Simulation summary

OFR2 predicts that AlB7N4P4 (Cm) (remark: doubtful: it includes the strain energy of another functional's geometry) has an E_f of -0.39 eV/atom.
optB88-vdW gives a Hg_Ga center (4-fold site) in Ga3La2Pd4Si (C222) (1 out of 9) a density of states within about 0.4 eV of the Fermi energy of 0.578 states/eV per atom.